| Compound | Space group | System | Theory | Remark | Substitution energy [eV] |
|---|---|---|---|---|---|
| TaNbC2 | Pmm2 | O substituting for C (next to 2 Nb and 4 Ta), 1 in 16 | PBEsol | - | -4.4 |
| zinc-blende BN | - | point defect C_N, 1 in every 27 substituted | PBEsol | - | 4.7 |
| LaCu2Si2 | I4/mmm | point defect Co_Cu, 1 in every 10 substituted | r2SCAN | - | 0.2 |
| In3PAs2 | P3m1 | point defect S_P, 1 in every 4 substituted | PBEsol | - | -0.2 |
| ordered GaSe0.25S0.75 | P3m1 | point defect I_Se, 1 in every 4 substituted | MACE-MPA-0+D3(BJ) (machine-learned potential) | - | 0.4 |
| ordered Sn0.2Si0.3Ge0.5 | I-4m2 | point defect Al_Si (site 1 of 2), 1 in every 9 substituted | PBE | doubtful: it includes the strain energy of another functional's geometry | 0.1 |
| ordered Ge0.375Si0.625 | P3m1 | point defect Ga_Si (site 3 of 5), 1 in every 20 substituted | PBE | doubtful: it includes the strain energy of another functional's geometry | 0.3 |
| Bi2Sb2Se3Te3 | Cm | point defect Pb_Bi (next to 6 Se), 1 in every 6 substituted | PET-MAD-S 1.6 (machine-learned potential) | doubtful: it includes the strain energy of another functional's geometry | -0.3 |
| LiZnSb | Cmc21 | Ga substituting for Zn, 1 in 8 | PET-OMAD-S (machine-learned potential) | - | 0.3 |
| MgSnSb2 | R3m | Bi substituting for Sn, 1 in 7 | PBEsol | - | 0.5 |
| SnPtSe4 | P2/m | point defect Zr_Sn, 1 in every 4 substituted | SevenNet-l3i5 (machine-learned potential) | doubtful: it includes the strain energy of another functional's geometry | -2.7 |
| ordered Hf0.5Ti0.5Se2 | P-3m1 | point defect S_Se (next to 3 Ti), 1 in every 16 substituted | PBE+D3(BJ) | - | -0.4 |
| Mo2SSe2Te | P3m1 | point defect Bi_Te, (0001)-oriented, in-plane biaxial strain of +1.6%, 1 of 4 sites doped | PET-MAD-S 1.6+D3(BJ) (machine-learned potential) | - | 0.9 |
| Ba2HfZrO6 | P4/mmm | point defect F_O (next to 2 Zr), 1 in every 18 substituted | PBE | - | 0.9 |
| B2 ScAl | Pm-3m | point defect In_Al, 1 in every 16 substituted | RPBE | doubtful: it includes the strain energy of another functional's geometry | 0.3 |
| Sr3P4 | Cc | point defect S_P (8-fold site), 1 in every 16 substituted | r2SCAN+D3(BJ) | doubtful: it includes the strain energy of another functional's geometry | -0.3 |